Calculated properties

Hf4Pd (I4/mmm), on the lattice of Ti4Pd by r²SCAN (remark: without LO-TO splitting) → highest-frequency Γ mode without LO–TO splitting 210 cm⁻¹
LuNi4Ga (F-43m) by GGA-PBEsol → lowest optical phonon frequency at Γ (imaginary shown as negative) 90.96 cm⁻¹, total EPC strength λ 0.400, mean free path l_e of conduction electrons at room temperature 3.379 nm
infinite-layer SrCuO2 (P4/mmm), +1.6% biaxial strain in the (001) plane by DFT-LDA → lowest optical phonon frequency at Γ (imaginary shown as negative) 150.2 cm⁻¹
MgLaCuZn (F-43m) by GGA-PBEsol → heat of formation -0.21 eV per atom
LaLi5F8 (I-4m2) by HSE → computed VBM–CBM gap 9.56 eV
LaSH (P-6m2) by GGA-PBEsol (remark: without LO-TO splitting) → highest-frequency Γ mode without LO–TO splitting 1131 cm⁻¹
Ga4PSb3 (P3m1) by PET-OMat-S (machine-learned potential) → volume 27.7 A^3/atom
Al6PAs5 (P-4m2), P = 3 GPa by PET-OMat-S (machine-learned potential) → volume 22.2 A^3/atom
Cs2AuH (R-3m) by WC → m_h* (harmonic average over directions) 0.470 m₀, G_Hill 4.70 GPa, isotropic Young's modulus in the Voigt–Reuss–Hill (VRH) scheme 12.29 GPa, elastic modulus C11 14.31 GPa, elastic modulus C12 6.35 GPa
AgHg2GaSe4 (I-42m) by DFT-LDA → G_Hill 17.30 GPa, isotropic Young's modulus in the Voigt–Reuss–Hill (VRH) scheme 47.44 GPa, elastic modulus C11 76.04 GPa, elastic modulus C12 55.43 GPa, elastic modulus C13 54.53 GPa, elastic modulus C33 72.18 GPa
Cu6SnMoSe4S4 (Imm2) by r²SCAN → electron effective mass m* 0.16 m₀
WPtCd (P4/nmm) by r²SCAN (remark: without LO-TO splitting) → highest-frequency Γ mode without LO–TO splitting 216 cm⁻¹
LaBiO2Se (I4mm) by HISS → computed VBM–CBM gap 2.58 eV
Sn2Pb3Se6 (C2) by GGA-PBEsol → lowest optical phonon frequency at Γ (imaginary shown as negative) 37.57 cm⁻¹
InTaO4 (I41md) by r²SCAN → heat of formation -2.57 eV per atom
RbAgS (P63/mmc) by GGA-PBEsol → G_Hill 20.19 GPa, isotropic Young's modulus in the Voigt–Reuss–Hill (VRH) scheme 51.23 GPa, elastic modulus C11 90.31 GPa, elastic modulus C12 42.46 GPa, elastic modulus C13 15.29 GPa